Nb2WVS8 (Pmm2) was studied in SOGGA (remark: doubtful), where its DOS spin polarization near EF equals -6.52 %. a TaMo₅(11-20) slab (P-3m1, #164) (8.9 Å thick layer) was studied in DFT-r2SCAN, where its mean nearest-neighbour distance equals 2.669 angstrom, its separation of the film's two opposite outermost atomic planes equals 6.707 angstrom and its shortest interatomic contact equals 2.635 angstrom.